Simulation summary

Within PBEsol, a free-standing 2D crystal of Ge2MnTe4 is found to have a total magnetic moment per atom of 0.44 μB per atom.
Within LDA, a sheet of Mn2AsPS6 (+1.5% biaxial strain in its plane) is found to have a total magnetic moment per atom of 0.80 μB per atom.
Within LDA, MnVS4 (P-6m2) is found to have a total magnetic moment per atom of 0.14 μB per atom.
Within vdW-DF, CrCo3 (R-3m) is found to have a total magnetic moment per atom of 0.86 μB per atom.
Fe6CoNi (Amm2) (+1% biaxial strain in the (001) plane) was studied in revPBE, where its total magnetic moment per atom equals 2.18 μB per atom.
PbFeZr2O6 (P4/mmm) was studied in SCAN, where its total magnetic moment per atom equals 0.40 μB per atom.
Ba2MnReSb4 (I-4m2) (+1.5% uniaxial strain along [110]) was studied in PBE, where its total magnetic moment per atom equals 0.33 μB per atom.
LuNiO3 (Pnma) was studied in r²SCAN, where its total magnetic moment per atom equals 0.20 μB per atom.
Within LDA, MnFe3 (P4/mmm) is found to have a total magnetic moment per atom of 1.75 μB per atom.
Within PBEsol, LiFeNb2O6 (Pmm2) (at 8 GPa) is found to have a total magnetic moment per atom of 0.31 μB per atom.
Within PBE, KCrS2 (R-3m) (spins alternating (10-10) planes) is found to have a total magnetic moment per atom of 0.00 μB per atom.
FeBi2SnO6 (R3) was studied in PBEsol, where its total magnetic moment per atom equals 0.40 μB per atom.